| formula | system | method | maximum harmonic vibrational wavenumber [cm-1] |
|---|---|---|---|
| aqueous-phase [In(C2H3O2)3(H2O)3] | octahedral, singlet, ligand bound by 3 carboxyl O; ligand, in any protonation state: acetate | B3LYP-D4/C-PCM with no outer waters | 3777 |
| [Ce(C2H3O2)2(H2O)6]²⁺ complex in water | bicapped square antiprismatic, singlet, ligand bound by 4 carboxyl O; ligand, in any protonation state: acetate | B3LYP-D4/C-PCM with no outer waters | 3828 |